{"compound": "Ru₂B₃(10-11) on top of SrSe(100)", "method": "r2SCAN+rVV10", "remark": "this method failed a lab check: work of separation", "work of separation [J/m²]": 1.34}
{"compound": "NdZn(100) on top of KBrO₃(11-20)", "method": "r2SCAN+rVV10", "remark": "this method failed a lab check: work of separation", "work of separation [J/m²]": 3.65}
{"compound": "Li₂Se(111) on top of Bi₂Ti₄O₁₁(100)", "method": "r2SCAN+rVV10", "work of separation [J/m²]": 0.44, "shortest distance across [Å]": 1.81, "interface dipole [eV]": -0.05}
{"compound": "Os(0001) on a SnO2-ended cubic perovskite-structured BaSnO₃(001) substrate", "method": "r2SCAN+rVV10", "remark": "this method failed a lab check: a work of adhesion's change between two substrates", "work of separation [J/m²]": 2.40, "work of adhesion (at most twice the metal's surface energy) [J/m²]": 2.40, "contact angle [degrees]": 110}
{"compound": "KMnF₃(110) on top of SiS₂(010)", "method": "r2SCAN+rVV10", "work of separation [J/m²]": 0.23, "shortest distance across [Å]": 2.80, "interface dipole [eV]": 0.26}
{"compound": "Co₂MnGe(111) on top of cubic BN(110)", "method": "r2SCAN+rVV10", "remark": "this method failed a lab check: work of separation", "work of separation [J/m²]": 2.41}
{"compound": "AlB₂(0001) on top of Li₂Te(111)", "method": "r2SCAN+rVV10", "remark": "this method failed a lab check: work of separation", "work of separation [J/m²]": 0.54}
{"compound": "TiN(001) on a HfO₂(110) (polar orthorhombic hafnia type) substrate", "method": "r2SCAN+rVV10", "remark": "this method failed a lab check: a work of adhesion's change between two substrates", "work of separation [J/m²]": 1.56, "work of adhesion (at most twice the metal's surface energy) [J/m²]": 1.56, "contact angle [degrees]": 97}